Calculations on the reaction SiPh(OMe)3 → SiPh(OMe)2* + OMe* (SiPh(OMe)3 = trimethoxy(phenyl)silane) on pristine W(110) (1.13 nm² cell) with RPBE//r2SCAN+rVV10 (remark: not checked against measurements) yield a reaction energy (from the separated reactants to the adsorbed products, with the surface annealed) of -1.35 eV.

Calculations on KTaO3 in its perovskite form ((001) film at +3% biaxial strain, space group Amm2, pseudocubic axes a ≤ b) with r2SCAN+rVV10 (remark: this method missed its lab check; r2SCAN+rVV10 missed a lab check of how strain shifts anatase's soft mode; the soft mode is very sensitive to the pseudopotentials) yield a soft-mode frequency along a of 225 cm-1, a soft-mode frequency along b of 225 cm-1, a soft-mode frequency along c of 230 cm-1, a soft-mode share of the ionic permittivity along a of 0.46, a soft-mode share of the ionic permittivity along b of 0.44 and a soft-mode share of the ionic permittivity along c of 0.86.

With rev-vdW-DF2 + harmonic transition-state theory, we obtain for H diffusion into the Si-terminated PtSi(011) surface (axes b < a < c, 1.3 H atoms/nm², from its most stable site up to 2.37 Å deep to that 2.37 to 4.73 Å deep, no tunneling) (remark: not checked against measurements; a host atom moved far off its site; a lower route may have been missed) a log10 of the rate constant in s⁻¹ (200 °C) of 4.9, a log10 of the rate constant in s⁻¹ (300 °C) of 6.3 and a log10 of the rate constant in s⁻¹ (400 °C) of 7.3.

Calculations on a C substitutional on N in AlN (neutral, 1 unpaired electron, 1e20 defects/cm³) with r2SCAN + T-matrix and Boltzmann transport (remark: this method missed its lab check; leaves out scattering by the defect's spin or reorientation) yield a mean phonon-defect scattering rate (2 THz) of 15 ns⁻¹, a mean phonon-defect scattering rate (3 THz) of 170 ns⁻¹, a mean phonon-defect scattering rate (4 THz) of 310 ns⁻¹, a mean phonon-defect scattering rate (6 THz) of 120 ns⁻¹, a mean phonon-defect scattering rate (8 THz) of 69 ns⁻¹ and a mean phonon-defect scattering rate (12 THz) of 59 ns⁻¹.

With RPBE ΔSCF on r2SCAN+rVV10 geometries, we obtain for a surface Pt atom (bonded to 9 Pt, and to Ru of the adsorbate; level with the adsorbate-free surface's top heavy atom) beside the adsorbed product of the step Ru(dmbd)(CO)3 → C9H9O3Ru* + H* (Ru(dmbd)(CO)3 dissociates at a C-H bond of one of the diene's methyls; dmbd = 2,3-dimethylbutadiene) on bare Pt(111) surface (coverage 0.94 per nm²) (remark: its lab check passed, but had no case like this; the program warned about the relaxation's electronic state; the product may have lower forms) a core-level Pt 4f7/2 binding energy (from the Fermi level, calibrated to one measured line) of 70.88 eV and a core-level Pt 4f7/2 binding-energy shift (relative to the substrate's own line) of -0.18 eV.

With PBE0-D3(BJ)//ωB97X-D3(BJ), we obtain for gaseous Ru(Me-amd) (name: (N,N'-dimethylacetamidinato)ruthenium) (remark: not checked against measurements) an anion vertical detachment energy of 0.59 eV.

Calculations on a Fe substitutional on Hf in baddeleyite-type HfO2 (charge -1, spin 5/2, about C1 symmetry, nucleus: O with 3 Hf at 2.13 to 2.24 Å and 1 Fe at 2.17 Å, 2.17 Å from the atom with the most spin) with HSE06 yield a net p spin on the atom (in its PAW sphere) of 0.056 electrons.

Calculations on the H–P complex (H_i–P_Si) in HfSiO4 (space group I4_1/amd) (in its lowest form at each charge) with r2SCAN (remark: the pair may not be bound; not checked against measurements) yield a relaxation volume (charge +2, Fermi level at the valence band top) of 1.1 Å³, a relaxation volume (charge +2, Fermi level at the conduction band bottom) of 9.0 Å³, a slope of the formation energy with tensile biaxial strain in the (001) plane (charge +2, Fermi level at the valence band top) of -57 meV/%, a slope of the formation energy with tensile strain under uniaxial stress along [100] (charge +2, Fermi level at the valence band top, minimum over orientations) of -58 meV/% and a slope of the formation energy with tensile strain under uniaxial stress along [100] (charge +2, Fermi level at the valence band top, maximum over orientations) of 4 meV/%.